* krypton (Pm-3n): r2SCAN+D3(BJ) lowest optical phonon frequency at Γ (imaginary shown as negative) 10.88 cm⁻¹
* Zn2Cd4SeS3Te2 (C2): GGA-PBEsol lowest optical phonon frequency at Γ (imaginary shown as negative) 35.52 cm⁻¹
* Sc3Se2S2 (C2/m), (001) in-plane biaxial strain of +2%: GGA-PBEsol lowest optical phonon frequency at Γ (imaginary shown as negative) 100.8 cm⁻¹
* SnPd2Li (Fm-3m): optB86b-vdW lowest optical phonon frequency at Γ (imaginary shown as negative) 116.8 cm⁻¹
* CaFr2Cl4 (I4/mmm): GGA-PBEsol lowest optical phonon frequency at Γ (imaginary shown as negative) 29.94 cm⁻¹
* SnIn (C2/m): GGA-PBEsol lowest optical phonon frequency at Γ (imaginary shown as negative) 29.33 cm⁻¹
* ordered Hg0.75Cd0.25Se0.25Te0.75 (Pmm2): PET-MAD-S 1.6+D3(BJ) (machine-learned potential) lowest optical phonon frequency at Γ (imaginary shown as negative) 19.61 cm⁻¹
* AlGa2B3N2P4 (Cm), +1.5% biaxial (001) strain at constant perpendicular cell length: PET-OMAD-S (machine-learned potential) lowest optical phonon frequency at Γ (imaginary shown as negative) 98.35 cm⁻¹
* BiNaK2 (P63/mmc): GGA-PBEsol lowest optical phonon frequency at Γ (imaginary shown as negative) 31.86 cm⁻¹
* MoLa6O12 (R-3), under an applied pressure of 6 GPa: r²SCAN lowest optical phonon frequency at Γ (imaginary shown as negative) 88.77 cm⁻¹, relative permittivity εr (electronic contribution, averaged over directions) 4.651, directionally averaged long-wavelength refractive index 2.156, optical birefringence (extraordinary minus ordinary) -0.072
* Al5Co4Nb (P4/mmm): GGA-PBEsol lowest optical phonon frequency at Γ (imaginary shown as negative) 98.92 cm⁻¹, phonon-limited in-plane resistivity ρab at 300 K 10.42 micro-ohm cm, phonon-limited resistivity along the c axis at 300 K 11.83 micro-ohm cm, EPC constant λ 0.121, electron MFP at 300 K 21.68 nm
* Zn4SSe3 (Pmmm): HSE06 lowest optical phonon frequency at Γ (imaginary shown as negative) -95.21 cm⁻¹
* MgCaRb2F6 (Fm-3m): GGA-PBEsol lowest optical phonon frequency at Γ (imaginary shown as negative) 71.18 cm⁻¹, relative permittivity εr (electronic contribution, averaged over directions) 2.232, directionally averaged long-wavelength refractive index 1.494, optical birefringence (extraordinary minus ordinary) 0.000
* NbCo2Si2 (I4/mmm): GGA-PBEsol lowest optical phonon frequency at Γ (imaginary shown as negative) 151.5 cm⁻¹, phonon-limited in-plane resistivity ρab at 300 K 19.99 micro-ohm cm, phonon-limited resistivity along the c axis at 300 K 7.994 micro-ohm cm, EPC constant λ 0.198, electron MFP at 300 K 9.402 nm
* GaBa3O (Pm-3m): MACE-MPA-0 (machine-learned potential) lowest optical phonon frequency at Γ (imaginary shown as negative) 23.38 cm⁻¹
* Mg4GeS2O3 (Cm): GGA-PBEsol lowest optical phonon frequency at Γ (imaginary shown as negative) -277.5 cm⁻¹, relative permittivity εr (electronic contribution, averaged over directions) 5.500, directionally averaged long-wavelength refractive index 2.345